Compound	System	Functional	Remark	Result
isolated neutral Lu–Pt diatomic system	lowest electronic state found, relative to the separate atoms	scalar-relativistic PBE0	not checked against measurements	interatomic potential energy U(r) at r = 0.45 Å 7336.6 eV; interatomic potential energy U(r) at r = 0.5 Å 5157.7 eV; interatomic potential energy U(r) at r = 0.6 Å 2607.9 eV; interatomic potential energy U(r) at r = 0.7 Å 1411.6 eV; interatomic potential energy U(r) at r = 0.8 Å 798.9 eV; interatomic potential energy U(r) at r = 0.9 Å 464.3 eV
isolated neutral P–Sb diatomic system	lowest electronic state found, relative to the separate atoms	scalar-relativistic CCSD(T)	not checked against measurements	interatomic potential energy U(r) at r = 2.2 Å -3.387 eV
an isolated pair of neutral Cl and Sc atoms	lowest electronic state found, relative to the separate atoms	scalar-relativistic MP2	not checked against measurements	interatomic potential energy U(r) at r = 0.15 Å 12213.0 eV; interatomic potential energy U(r) at r = 0.2 Å 7015.5 eV; interatomic potential energy U(r) at r = 0.25 Å 4501.8 eV; interatomic potential energy U(r) at r = 0.3 Å 3027.6 eV; interatomic potential energy U(r) at r = 0.35 Å 2070.1 eV; interatomic potential energy U(r) at r = 0.4 Å 1465.6 eV
isolated neutral Na–Xe diatomic system	lowest electronic state found, relative to the separate atoms	scalar-relativistic LDA	not checked against measurements	interatomic potential energy U(r) at r = 0.6 Å 668.6 eV; interatomic potential energy U(r) at r = 0.7 Å 417.2 eV; interatomic potential energy U(r) at r = 0.8 Å 259.4 eV; interatomic potential energy U(r) at r = 0.9 Å 162.9 eV; interatomic potential energy U(r) at r = 1 Å 105.4 eV; interatomic potential energy U(r) at r = 1.1 Å 70.92 eV
an isolated pair of neutral Li and F atoms	lowest electronic state found, relative to the separate atoms	scalar-relativistic PBE0	not checked against measurements	interatomic potential energy U(r) at r = 1.2 Å -3.648 eV
isolated neutral B–O diatomic system	lowest electronic state found, relative to the separate atoms	scalar-relativistic r2SCAN	not checked against measurements	interatomic potential energy U(r) at r = 0.05 Å 8367.3 eV; interatomic potential energy U(r) at r = 0.07 Å 5370.9 eV; interatomic potential energy U(r) at r = 0.1 Å 3241.1 eV; interatomic potential energy U(r) at r = 0.125 Å 2297.1 eV; interatomic potential energy U(r) at r = 0.15 Å 1694.0 eV; interatomic potential energy U(r) at r = 0.2 Å 994.1 eV
an isolated pair of neutral Kr and Rh atoms	lowest electronic state found, relative to the separate atoms	scalar-relativistic Hartree-Fock	not checked against measurements	interatomic potential energy U(r) at r = 0.7 Å 792.6 eV; interatomic potential energy U(r) at r = 0.8 Å 493.6 eV; interatomic potential energy U(r) at r = 0.9 Å 308.4 eV; interatomic potential energy U(r) at r = 1 Å 192.4 eV; interatomic potential energy U(r) at r = 1.1 Å 122.0 eV; interatomic potential energy U(r) at r = 1.2 Å 79.31 eV
an isolated pair of neutral K and Tc atoms	lowest electronic state found, relative to the separate atoms	scalar-relativistic ωB97M-V	not checked against measurements	interatomic potential energy U(r) at r = 0.6 Å 842.3 eV; interatomic potential energy U(r) at r = 0.7 Å 510.8 eV; interatomic potential energy U(r) at r = 0.8 Å 308.7 eV; interatomic potential energy U(r) at r = 0.9 Å 187.6 eV; interatomic potential energy U(r) at r = 1 Å 118.7 eV; interatomic potential energy U(r) at r = 1.1 Å 77.12 eV
isolated neutral N–Sb diatomic system	lowest electronic state found, relative to the separate atoms	scalar-relativistic Hartree-Fock	not checked against measurements	interatomic potential energy U(r) at r = 0.15 Å 11647.0 eV; interatomic potential energy U(r) at r = 0.2 Å 6765.8 eV; interatomic potential energy U(r) at r = 0.25 Å 4195.7 eV; interatomic potential energy U(r) at r = 0.3 Å 2756.0 eV; interatomic potential energy U(r) at r = 0.35 Å 1912.2 eV; interatomic potential energy U(r) at r = 0.4 Å 1384.1 eV
isolated neutral Ti–Re diatomic system	lowest electronic state found, relative to the separate atoms	scalar-relativistic LDA	not checked against measurements; lacks spin-orbit coupling, which matters here	interatomic potential energy U(r) at r = 1.6 Å -3.158 eV; interatomic potential energy U(r) at r = 1.8 Å -5.800 eV; interatomic potential energy U(r) at r = 2 Å -5.971 eV
isolated neutral Si–Kr diatomic system	lowest electronic state found, relative to the separate atoms	scalar-relativistic Hartree-Fock	not checked against measurements	interatomic potential energy U(r) at r = 0.2 Å 9526.2 eV; interatomic potential energy U(r) at r = 0.25 Å 5923.6 eV; interatomic potential energy U(r) at r = 0.3 Å 3851.3 eV; interatomic potential energy U(r) at r = 0.35 Å 2629.1 eV; interatomic potential energy U(r) at r = 0.4 Å 1879.0 eV; interatomic potential energy U(r) at r = 0.45 Å 1394.6 eV
isolated neutral O–Cs diatomic system	lowest electronic state found, relative to the separate atoms	scalar-relativistic CCSD(T)	not checked against measurements	interatomic potential energy U(r) at r = 0.2 Å 7996.8 eV; interatomic potential energy U(r) at r = 0.25 Å 4927.2 eV; interatomic potential energy U(r) at r = 0.3 Å 3256.8 eV; interatomic potential energy U(r) at r = 0.35 Å 2272.6 eV; interatomic potential energy U(r) at r = 0.4 Å 1630.8 eV; interatomic potential energy U(r) at r = 0.45 Å 1184.0 eV